At the r2SCAN+rVV10 shifted to the HSE06 gap level, C14H14CdCl2N2O4 [P-1] shows a direct absorption edge (α = 1 μm⁻¹) of 4.08 eV, a calculated absorption onset relative to the band gap of 0.21 eV, a direct absorption edge (α = 10 μm⁻¹) of 4.20 eV, a linear absorption coefficient (direct transitions, 589 nm) of 0.00 per μm and a limiting efficiency of a 0.5-micrometre-thick solar cell based on the direct absorption spectrum of 0.0 %. At the r2SCAN+U level, C16H12K2N4O22U [P-1] shows a Pugh's ratio B/G of 2.02, a longitudinal speed of sound of 3.53 km/s, a shear-wave speed cs of 1.93 km/s, an average sound speed v_avg of 2.15 km/s, a Debye temperature TD of 284 K and a minimum phonon thermal conductivity of 0.81 W/(m·K).